DFT results

additional indium atom in the amorphous Zr2Al2O7 matrix, charge +2, mean over cells' lowest sites by r2SCAN (remark: a learned potential made the glass) => QB(In) 1.47 e, net spin magnetization 1 μ_B